DFT results

Within r2SCAN+rVV10, C₁₄H₁₂N₂O₁₀Pd [P1̄, triclinic] is found to have an E_form of -0.55 eV/atom.